At the DFT (LDA) level, a (0001) slab of Cr2Mn (~12 Å slab cut parallel to the {111} planes of the cubic parent structure) shows a density of states within about 0.2 eV of the Fermi level of 1.368 states/eV per atom.

According to DFT (LDA), C4Ta3Ti [I4/mmm, tetragonal] has a density of states within about 0.2 eV of the Fermi level of 0.316 states/eV per atom.

According to BEEF-vdW, AlAu3Pd [C2/m, monoclinic] has a density of states within about 0.2 eV of the Fermi level of 0.288 states/eV per atom.

According to PBEsol+D3, the (100) surface of Ag2Sn [I4/mmm] (7.3 Å film) has a density of states within about 0.2 eV of the Fermi level of 0.400 states/eV per atom.